First-principles data

Task: estimate the PBEsol result for BaLiAgGeSe4 [I-4, #82] (uniaxial strain ∥ [001]: +1%) (remark: doubtful).
Answer: average high-frequency dielectric constant 7.156 and mean long-wavelength refractive index 2.675

Task: estimate the PBEsol result for GaAl2Sb3 [Imm2, #44] (uniaxial strain ∥ [010]: +0.75%) (remark: doubtful).
Answer: average high-frequency dielectric constant 14.07 and mean long-wavelength refractive index 3.751

Task: estimate the PBE result for Sc2GaN3 [P-3m1, #164].
Answer: average high-frequency dielectric constant 9.598

Task: estimate the LDA result for ZrSi7C8 [P3m1, #156] (remark: doubtful).
Answer: average high-frequency dielectric constant 9.315 and mean long-wavelength refractive index 3.052

Task: estimate the PBEsol result for Hf2Si3C5 [P3m1, #156] (under biaxial strain of +3% in the (11-20) plane, other dimensions fixed) (remark: doubtful).
Answer: average high-frequency dielectric constant 11.01 and mean long-wavelength refractive index 3.319

Task: estimate the PBE+D2 result for ordered In0.5Al0.5N [P3m1, #156] (remark: doubtful).
Answer: average high-frequency dielectric constant 6.181 and mean long-wavelength refractive index 2.486

Task: estimate the PBE+D3(BJ) result for MoSeTe [P6_3mc, #186] (under biaxial strain of +1% in the (0001) plane, other dimensions fixed) (remark: doubtful).
Answer: average high-frequency dielectric constant 16.44 and mean long-wavelength refractive index 4.055

Experiment gives AlN (P63mc) an electronic permittivity of 4.6.
Q: What does PBEsol give for layered hexagonal AlN (initial space group P63/mmc)?
A: The average high-frequency dielectric constant is 4.667.

Task: estimate the PBEsol result for Na4HgSb2 [R-3m, #166] (remark: doubtful).
Answer: average high-frequency dielectric constant 7.430 and mean long-wavelength refractive index 2.726

Q: What does LDA give for ScAl5N6 [C2/m]?
A: The average high-frequency dielectric constant is 6.068 and the mean long-wavelength refractive index is 2.463.

Experimentally, RbBr (Fm-3m) has an electronic permittivity of 2.33 (rock-salt, square of optical refractive index) and a refractive index of 1.53 (at 1550 nm).
Q: What does PBEsol give for rock-salt RbBr [Fm-3m]?
A: The average high-frequency dielectric constant is 2.586, the mean long-wavelength refractive index is 1.608 and the birefringence Δn (ne − no) is 0.000.

Task: estimate the PBEsol result for ordered Mg0.25Zn0.75Se [P3m1, #156] (in the MgZn3S4 lattice).
Answer: average high-frequency dielectric constant 6.566, mean long-wavelength refractive index 2.562 and birefringence Δn (ne − no) -0.018

Q: What does PBE+D3(BJ) give for ordered WS0.5Se1.5 [P3m1, #156] (under biaxial strain of +1.5% in the (0001) plane, other dimensions fixed) (remark: doubtful)?
A: The average high-frequency dielectric constant is 12.78 and the mean long-wavelength refractive index is 3.575.

Task: estimate the PBEsol result for AgCu3O2 [R-3m, #166] (at 4 gigapascals) (remark: doubtful).
Answer: average high-frequency dielectric constant 9.887 and mean long-wavelength refractive index 3.144

Q: What does PBEsol give for double perovskite Ba2CaTeO6 (at 12 gigapascals)?
A: The average high-frequency dielectric constant is 4.057 and the wavenumber of the lowest-lying optical phonon at the Brillouin zone centre (negative if imaginary) is -47.60 1/cm.

Q: What does PBE+D3(BJ) give for AlBNAs [P-6m2, #187] (remark: doubtful)?
A: The average high-frequency dielectric constant is 9.672.